DFT results

H2MnOCl2 in Pnma, (100) surface, 4.4 Å film by N12 -> IP 5.35 eV
WSSe, two-dimensional crystal by r²SCAN+SOC -> IP 5.34 eV
SrSbS2I in P2_1/m, (0 1 0) face, 15.7 Å film by HISS -> IP 5.90 eV
CdPo in F-43m, (110) surface, 7.1 Å film by DFT (LDA) -> IP 5.13 eV
SrS2O6, two-dimensional crystal by MS2 -> IP 8.33 eV
ordered In0.5Ga0.5As0.5Sb0.5 in P3m1, (11-20) face, 8.6 Å film by DFT (r2SCAN) -> IP 5.11 eV
In3GaSe3S, Cd substituting for Ga (next to 1 In, 1 S and 2 Se) in a sheet, 1 in 4 by DFT-PBEsol -> IP 5.74 eV
alpha-YSF in P4/nmm, (100) surface, 9.3 Å film by hybrid DFT (HSE06) -> IP 6.10 eV
ordered In0.5Al0.375Ga0.125S0.75Se0.25, two-dimensional crystal by DFT-PBEsol (remark: doubtful) -> IP 6.34 eV
Ag2S3 in Fdd2, (1 0 0) face, 6.0 Å film by hybrid DFT (HSE06) -> IP 6.20 eV
TlI3 in Pnma, (0 1 0) face, 12.4 Å film by HLE17 -> IP 7.43 eV
La2Hf2O5Se2 in I4/mmm, (101) surface, 4.0 Å film by hybrid DFT (HSE06) -> IP 5.48 eV
RbLiGeF6 in P312, (11-20) surface, 5.2 Å film by hybrid DFT (HSE06) -> IP 10.58 eV
Tl5BiSe4 in C2/m, (0 1 0) face, 8.6 Å film by SCAN+rVV10 -> IP 4.84 eV
In3NAsSb in Cm, (0 1 0) face, 8.2 Å film by MS-PBEl -> IP 4.86 eV
Ca2AsH in P4/nmm, (1 0 0) face, 6.5 Å film by hybrid DFT (HSE06) -> IP 3.56 eV